DFT results

Within optPBE-vdW, PdSe2 [C2/c] is found to have a bulk modulus of 49 GPa.
Zr4CuIn3 [P4/mmm, tetragonal] was studied in DFT (r2SCAN), where its bulk modulus equals 105 GPa.
ZrTiFe2Ir2Al2 [P-4m2, tetragonal] was studied in PET-OMat-S (machine-learned potential), where its bulk modulus equals 194 GPa.
Within DFT (PBEsol), Ba4AsBr5 [Immm, orthorhombic] is found to have a bulk modulus of 23 GPa.
ScGeTaO6 [P42nm] was studied in DFT (r2SCAN), where its bulk modulus equals 225 GPa.
Within SevenNet-l3i5 (machine-learned potential), MnGeSb2O8 [Cmmm] (remark: not the ground state) is found to have a bulk modulus of 164 GPa.
Within DFT (r2SCAN), NaCl-type NpN (remark: doubtful) is found to have a bulk modulus of 177 GPa.
Within MACE-MPA-0 (machine-learned potential), Pt2NiCu2Al5 [Cm] is found to have a bulk modulus of 135 GPa.